Calculated properties

At the DFT-LDA level, Cu3Au-type ScPt₃ shows a lowest optical phonon at the zone centre (negative if imaginary) of 128.3 cm⁻¹.

At the DFT (PBEsol) level, cubic lithium zinc nitride [F4̄3m, no. 216] (biaxial ε_∥ = +3%, (111) plane) shows a lowest optical phonon at the zone centre (negative if imaginary) of 288.6 cm⁻¹, a mean lattice thermal conductivity at 300 K of 10.13 W/(m K), a lattice thermal conductivity across the c axis at 300 K of 9.692 W/(m K), a lattice thermal conductivity along the c axis at 300 K of 11.01 W/(m K) and a mean lattice thermal conductivity at 300 K with a single isotope of each element of 11.04 W/(m K).